aqueous conversion of [Pb(SO4)2(H2O)3]²⁻ (roughly square pyramidal, singlet, ligand bound by 2 sulfuryl O) to [Pb(SO4)2]²⁻ (pyramidal, with the ion at the apex, singlet, ligand bound by 4 sulfuryl O), balanced by liquid water; ligand, in any protonation state: sulfate / PBE0-D3(BJ)/SMD//B3LYP-D4 with no outer waters (remark: not checked against measurements) / standard Gibbs energy change (ΔG°, 25 °C): -5.3 kJ/mol
aqueous conversion of [Cr(NH3)(H2O)5]²⁺ (octahedral, quintet) to [Cr(NH3)(H2O)4]²⁺ (square pyramidal, quintet), reaction balanced with liquid water / LC-ωPBE-D3(BJ)/SMD//B3LYP-D4 with no outer waters (remark: not checked against measurements) / standard Gibbs energy change (ΔG°, 25 °C): -2.3 kJ/mol
aqueous conversion of [Te(C2H3O2)(OH)3(H2O)] (distorted square pyramidal, singlet, ligand bound by 1 carboxyl O) to [TeO(C2H4O2)(OH)2] (seesaw, singlet, ligand bound by 1 carboxyl O, protonated at carboxyl O), balanced by liquid water; ligand, in any protonation state: acetate / LC-ωPBE-D3(BJ)/SMD//B3LYP-D4 with no outer waters (remark: not checked against measurements) / standard Gibbs energy change (ΔG°, 25 °C): -5.6 kJ/mol
aqueous conversion of [Ba(C6H5O7)(H2O)5]⁻ (square antiprismatic, singlet, ligand bound by 1 alcohol OH and 2 carboxyl O, protonated at coordinated alcohol O) to [Ba(C6H5O7)(H2O)5]⁻ (dodecahedral, singlet, ligand bound by 1 alcohol OH and 2 carboxyl O, protonated at coordinated alcohol O), ligand, in any protonation state: citrate / ωB97M-V/SMD//B3LYP-D4 with 12 explicit outer waters and a learned potential's vibrations (remark: not checked against measurements; unsure by about 10 kJ/mol) / standard Gibbs energy change (ΔG°, 25 °C): 32.0 kJ/mol